Calculations on a V_{Ni}× center (next to 6 Ge, 3 Ni and 4 Pt) in Ni₄Pt₃Ge₄ [P3m1] (33 atoms/cell) with DFT-r2SCAN yield an average outward breathing displacement of the defect's nearest neighbours of -0.013 Å and a max. displacement of host atoms of 0.116 Å.
With DFT-r2SCAN, we obtain for a neutral Rh vacancy (14-fold site) in Rh3In4 [R-3m] (28-atom cell) an average outward breathing displacement of the defect's nearest neighbours of -0.007 Å and a max. displacement of host atoms of 0.047 Å.
With DFT-r2SCAN, we obtain for a Sn_{Sr}× center in SnCu₂SrSb₂ [P-3m1] (24 atoms/cell) an average outward breathing displacement of the defect's nearest neighbours of -0.003 Å and a max. displacement of host atoms of 0.032 Å.
With DFT-r2SCAN, we obtain for a neutral Nb vacancy in TiNbRu2 [P4/mmm] (32-atom cell) an average outward breathing displacement of the defect's nearest neighbours of -0.045 Å and a max. displacement of host atoms of 0.110 Å.
Calculations on a V_{Sc}× center (site 3 of 3) in Al₄Sc₃YN₈ [Cm] (64 atoms/cell) with DFT-r2SCAN yield an average outward breathing displacement of the defect's nearest neighbours of 0.110 Å and a max. displacement of host atoms of 0.222 Å.
With DFT-r2SCAN, we obtain for a neutral Hf vacancy in HfS2 [Fd-3m] (24-atom cell) (remark: doubtful: the cell, or its vacuum, may be too small for this result) an average outward breathing displacement of the defect's nearest neighbours of 0.287 Å and a max. displacement of host atoms of 1.369 Å.
With DFT-r2SCAN, we obtain for a V_{Y}× center in Al₃NiY₃Ge₂ [P31m] (27 atoms/cell) an average outward breathing displacement of the defect's nearest neighbours of -0.038 Å and a max. displacement of host atoms of 0.090 Å.
With DFT-HSE06, we obtain for a Sb_{Al}× center (site 3 of 6) in Al₆AsSb₅ [Cm] (48 atoms/cell) an average outward breathing displacement of the defect's nearest neighbours of 0.257 Å and a max. displacement of host atoms of 0.330 Å.